First-principles data

gaseous ScF2⁻, singlet, anion of: scandium difluoride by ωB97X-D3(BJ) → Sc–F distance (center to ligand) 1.882 Å, angle F-Sc-F 118 °
amorphous InGaZnO4 of low density (4.75 g/cm³), Zn atom (neighbours O at 1.86, 1.95, 2.00 and 2.18 Å; nearest metal Ga at 2.86 Å; 4.53 Å from the defect) at interstitial H (charge 0; as H on metal; nearest metals Zn at 1.6 Å, In at 2.1 Å, Zn at 3.2 Å, In at 3.5 Å and Ga at 3.6 Å) by LAK on r2SCAN geometries (remark: a learned potential made the glass; the structure isn't a minimum in HSE06; this form is never the stable one in HSE06) → s contribution to the local spin moment in the PAW sphere -0.001 electrons, p-projected spin density integrated over the atomic PAW sphere 0.001 electrons, d-projected spin population within the atomic PAW sphere 0.011 electrons
the gas-phase ion-pair formation e⁻ + 1,3,5-C6H3F3 → C6H2F3⁺ (SMILES Fc1[c]c(F)cc(F)c1) + H⁻ + e⁻, parent molecule: 1,3,5-trifluorobenzene by CCSD(T)//ωB97X-D3(BJ) (remark: not checked against measurements) → 0 K thermochemical threshold energy 13.96 eV
zincblende SiGe, complex formed by a hydrogen interstitial and germanium-site tin, an ordered alloy, charge -1, C3v symmetry, local vibrational mode: the 2nd highest of 4, a bend or wag of H across its bond to Si, 2-fold degenerate by RPBE at r2SCAN's lattice (remark: the cell may be too small) → harmonic vibrational frequency (64-site supercell, single k-point) 778 cm^-1
gas-phase dissociation BBr3(NCMe)⁺ → BBr2(NCMe)⁺ + Br, NCMe: acetonitrile by ωB97M-V//ωB97X-D3(BJ) (remark: not checked against measurements) → dissociation energy D_0 0.41 eV
NH2/NH-terminated amorphous Si3N4 (4.3 NH2/nm², 4.3 NH/nm²), CF3C2H4SH adsorbed, cell footprint 1.16 nm², gas pressure set to 10 Pa by transition-state theory on ωB97M-V//r2SCAN+rVV10 (remark: not checked against measurements; one patch of a glass that a learned potential made; the slab has a lower form) → base-10 logarithm of the equilibrium fractional coverage of the intact adsorbate at 250 °C, without reactions -6.7
cubic diamond (carbon), germanium diffusing interstitially, path: the lowest for long-range travel, charge 0 by DFT (r2SCAN) (remark: a change of spin could lower the barrier; this method missed its lab check) → migration volume (positive if pressure raises the barrier) 1.2 Å³, lowest slope of migration energy vs. tensile biaxial strain in the (001) plane among hop orientations -401 meV/%, biaxial strain sensitivity of the activation energy for migration, (001) plane, tension positive, signed maximum over orientations 233 meV/%, lower limit over orientations of the slope of hopping barrier versus tensile strain, uniaxial loading along [110] -383 meV/%, upper limit over orientations of the slope of hopping barrier versus tensile strain, uniaxial loading along [110] 287 meV/%
cadmium telluride (CdTe) (space group F-43m), 90-degree Shockley partial, b = 1/6⟨112⟩, ξ ∥ ⟨110⟩, (111) glide plane, most favourable core geometry identified, periodic array of dipoles with cores spaced 21 Å by DFT (r2SCAN) (remark: not checked against measurements; the cell has little or no gap, so it may not be converged) → shortest Cd–Te bond in the Cd dislocation core 2.73 Å, length of the most extended cadmium–tellurium bond at the cadmium core 3.00 Å